Simulation summary

Compound  Space group  System  Theory  Remark  Principal ¹¹B hyperfine coupling constant of smallest magnitude [MHz]  Intermediate-magnitude principal value of the ¹¹B hyperfine tensor [MHz]  Largest-magnitude principal value of A(¹¹B) [MHz]  Core-polarization correction to the ¹¹B Fermi-contact hyperfine coupling [MHz]
BN  F-43m, no. 216  C-on-N substitution (C_N), charge 0, spin 1/2, about C3v symmetry, nucleus: B with 4 N at 1.56 to 1.57 Å, 2.91 Å from the atom with the most spin, mean of 3 alike  HSE06  in a test radical the isotropic part was over 25% off the all-electron value  -2.04  -3.36  -3.97  0.34